Task: estimate the DD-PBE0 on HSE06 geometries result for the complex formed by copper substituting for zinc and lithium substituting for zinc in wurtzite zinc oxide [P63mc, No. 186] (q = -1, S = 1/2, approximate Cs symmetry).
Answer: spin population summed over all Cu atoms 0.78 electrons, spin population summed over all Li atoms 0.00 electrons, spin population summed over all O atoms 0.21 electrons and spin population summed over all Zn atoms 0.01 electrons

Q: What does PBEsol on HSE06 geometries give for the complex formed by sulfur substituting for oxygen and copper in an interstitial position in m-hafnium oxide (q = +2, S = 1/2, 3-fold coordinated O site with a mean Hf–O distance of 2.08 Å, approximate C1 symmetry)?
A: The spin population summed over all Cu atoms is 0.44 electrons, the spin population summed over all Hf atoms is 0.01 electrons, the spin population summed over all O atoms is 0.39 electrons and the spin population summed over all S atoms is 0.17 electrons.

Q: What does DFT-HSE06 give for Sn on Si's site next to interstitial Cu in alpha-quartz SiO2 [P3221] (charge 0, spin 1/2, about C1 symmetry) (remark: this charge is never the stable one)?
A: The spin population summed over all Cu atoms is 0.01 electrons, the spin population summed over all O atoms is 0.52 electrons, the spin population summed over all Si atoms is 0.01 electrons and the spin population summed over all Sn atoms is 0.46 electrons.

Task: estimate the DFT-HSE06 result for copper substituting for yttrium in cubic yttrium oxide (charge state 0, S = 1, Y site with 6 O neighbors at 2.28 Å on average, approximate S6 symmetry).
Answer: spin population summed over all Cu atoms 0.98 electrons, spin population summed over all O atoms 1.01 electrons and spin population summed over all Y atoms 0.01 electrons